Simulation summary

compound	space group	theory	volume [Å³ per atom]
hexagonal CoZr2As2	P6_3/mmc	PBEsol	17